{"compound": "Rb₂NaMnF₆", "system": "(100)-oriented slab, about 12 Å thick, with Cl for the outermost F", "method": "DFT (PBEsol)", "ionization energy [eV]": 5.3}
{"compound": "NiZrF₆", "space_group": "R3̄", "system": "neutral vacancy on the Ni sublattice, 32-atom cell", "method": "HSE06 hybrid DFT", "remark": "doubtful: the run may have ended in a false, metastable or unconverged electronic or spin state", "calculated widest gap near the Fermi level [eV]": 3.234, "net spin moment of the cell [μB]": 4, "largest spin moment on one atom [μB]": 1.329}